Calculated properties

[PBEsol] MgO4Ru (P2/c, No. 13), (001) slab, t_film = 7.6 Å: γ_surf = 1.2 J/m²
[r2SCAN] BiTaO4 (P-1) (remark: doubtful: it includes the strain energy of another functional's geometry): ΔE_f = -2.4 eV atom⁻¹
[PBEsol+DMFT] orthorhombic AgAlO2, Fe_Al defect, sublattice concentration 1/8: largest long-lived d-shell local moment in the paramagnetic state = 4.684 Bohr magnetons, largest equal-time local magnetic moment of any d shell = 4.714 Bohr magnetons
[PET-OMAD-S (machine-learned potential)] PdPtSi (Pnma, No. 62), V_Pd (q = 0) defect, relative to the pure elements, supercell of 24 atoms: formation energy = 1.4 eV